DFT results

DFT-PBE run on HgZnTe2 in P-4m2, tetragonal, uniaxial strain ε = -1.5% along [001] finished: energy relative to the unstrained cell = 0.719 meV/atom, uniaxial stress, positive in tension = -0.426 GPa
DFT-PBEsol run on Cs2MgH2F2 in I4/mmm, tetragonal, uniaxial strain ε = +1.5% along [001] finished: energy relative to the unstrained cell = 0.185 meV/atom, uniaxial stress, positive in tension = 0.422 GPa
DFT-PBEsol run on Li2NbBiO6 in R-3, rhombohedral, (0001)-plane biaxial strain: +0.8% finished: energy relative to the unstrained cell = 0.708 meV/atom, mean in-plane stress, positive in tension = 1.563 GPa
DFT-PBEsol run on Zn3InGaO6 in R3m, +3.6% biaxial strain in the (0001) plane, other dimensions held finished: energy relative to the unstrained cell = 30.57 meV/atom, mean in-plane stress, positive in tension = 10.82 GPa
DFT-PBE run on tetragonal germanium dioxide, (001)-plane biaxial strain: +0.5% finished: energy relative to the unstrained cell = 0.406 meV/atom, mean in-plane stress, positive in tension = 1.597 GPa
PET-OMat-S (machine-learned potential) run on W4Mo in C2/m, monoclinic, +2.4% biaxial strain in (100), no Poisson relaxation finished: energy relative to the unstrained cell = 35.80 meV/atom, mean in-plane stress, positive in tension = 14.04 GPa
EDIP (force field) run on 8H-SiC in P63mc, -1.5% biaxial strain in the (10-10) plane finished: energy relative to the unstrained cell = 7.298 meV/atom, mean in-plane stress, positive in tension = -7.633 GPa
SevenNet-0 (machine-learned potential) run on Cr2SbTe in P-6m2, hexagonal, (0001)-plane biaxial strain: +2.4% finished: energy relative to the unstrained cell = 5.540 meV/atom, mean in-plane stress, positive in tension = 1.754 GPa
DFT (LDA) run on SrHfCu10 in P6/mmm, hexagonal, (10-10)-plane biaxial strain: -0.75% finished: energy relative to the unstrained cell = 0.883 meV/atom, mean in-plane stress, positive in tension = -1.650 GPa
DFT-PBEsol run on Pd2Ni6GeSi7 in Pm, monoclinic, uniaxial strain ε = -1.5% along [010] (remark: doubtful) finished: energy relative to the unstrained cell = 1.236 meV/atom
DFT-PBE run on PX-phase lead titanate, -2.25% biaxial strain in (110), no Poisson relaxation finished: energy relative to the unstrained cell = 9.465 meV/atom, mean in-plane stress, positive in tension = -4.708 GPa
DFT (LDA) run on SiGe in Imm2, orthorhombic, -1.5% biaxial strain in (001), no Poisson relaxation finished: energy relative to the unstrained cell = 6.058 meV/atom, mean in-plane stress, positive in tension = -3.071 GPa
GFN1-xTB (tight binding) run on β-gallium oxide, (001)-plane biaxial strain: +2% finished: energy relative to the unstrained cell = 6.851 meV/atom, mean in-plane stress, positive in tension = 4.772 GPa
rigid-ion Morse (force field) run on normal spinel magnesium aluminate, (001)-plane biaxial strain: -1.5% finished: energy relative to the unstrained cell = 2.809 meV/atom, mean in-plane stress, positive in tension = -3.278 GPa
DFT (LDA) run on zirconium germanate in I-4m2, tetragonal, (110)-plane biaxial strain: +1.5% finished: energy relative to the unstrained cell = 3.729 meV/atom, mean in-plane stress, positive in tension = 3.341 GPa
GFN1-xTB (tight binding) run on Ga3AlPAs3 in Cm, monoclinic, +2.4% biaxial strain in (010), no Poisson relaxation finished: energy relative to the unstrained cell = 10.71 meV/atom, mean in-plane stress, positive in tension = 3.020 GPa